crystal & space group & method & result \\
\hline
CaN2 & I4/mmm & r²SCAN+rVV10 & largest plasma energy ħω_p along any direction 7.12 eV; largest minus smallest principal plasma frequency 2.42 eV \\
YCoAl₅ & P4/mmm & r2SCAN & calculated band gap Eg 0.00 eV \\
KGaF₃ & P3̄1m & HSE06 & calculated band gap Eg 6.37 eV \\
Ac₂Te₃Cl & P2₁/c & r²SCAN+D4 & total magnetic moment per atom 0.00 Bohr magnetons per atom \\
B₂SO₆ & Ibam & PBEsol, harmonic & softest optical mode frequency at q = 0 in GGA-PBEsol (negative if unstable) 54 1/cm; highest Γ-point phonon frequency without LO-TO splitting (PBEsol) 1301 1/cm; PBEsol frequency of the softest cell-doubling mode (negative values denote imaginary modes) 84 1/cm; largest imaginary phonon frequency from PBEsol (shown as negative, 0 if none) 0 1/cm; maximum phonon frequency (PBEsol) 1441 1/cm; average phonon wavenumber in GGA-PBEsol 622 1/cm \\
Fe3Se2S4 & P21/c & r2SCAN & calculated band gap Eg 1.11 eV \\
SrPtSb & P6̄m2 & phonons alone in r²SCAN, at 300 K & electronic mean free path ℓ at room temperature calculated with r²SCAN 6.3 nm \\
HgCdSiTe₄ & Pc & at 0 K, r²SCAN+rVV10 & maximum rij^S 9.07 pm/V; maximum clamped electro-optic figure of merit n³r 268.3 pm/V; maximum clamped n³r/ε (ε along the applied field) 20.10 pm/V \\
alpha-NaFeO2-type potassium bismuth sulfide & - & r2SCAN & clamped-ion dielectric permittivity ε(∞) 6.93 \\
GaBr3Cl6 & R32 & rev-vdW-DF2 & cell volume per atom 31.8 Å3/atom \\
LaFeGe₃ & I4mm & r2SCAN & transport spin polarisation Pt (negative for minority spin) 51 %; lowest plasma frequency ωp along any direction 3.30 eV; largest plasma energy ħω_p along any direction 3.32 eV; ρλ product 24.3 10⁻¹⁶ Ω m²; minimum ρλ over the transport axes 23.2 10⁻¹⁶ Ω m²; resistivity–mean free path product along the least favorable axis 24.9 10⁻¹⁶ Ω m² \\
ThPN₃ & Pm3̄m & HSE06 & E_form -0.70 eV per atom \\